{"formula": "AlN", "case": "sulfur-sulfur pair (SN–SN), charge -1, spin 1/2, about Cs symmetry, nucleus: Al with 4 N at 1.89 to 1.91 Å, 2.64 Å from the atom with the most spin, mean of 2 alike", "xc": "hybrid DFT (HSE06)", "remark": "the isotropic part lacks core polarization", "a_iso(²⁷Al) [MHz]": 5.75, "b(²⁷Al) = (A∥ − A_iso)/2 [MHz]": 9.12}
{"formula": "sapphire (Al2O3)", "case": "carbon-zirconium pair (CAl–ZrAl), charge +1, spin 1/2, about C3 symmetry, nucleus: Al with 6 O at 1.77 to 2.21 Å, 3.0 Å from the atom with the most spin, mean of 3 alike", "xc": "PBEsol on HSE06 geometries", "remark": "this charge is never the stable one; the isotropic part lacks core polarization", "a_iso(²⁷Al) [MHz]": 8.50, "b(²⁷Al) = (A∥ − A_iso)/2 [MHz]": 1.22}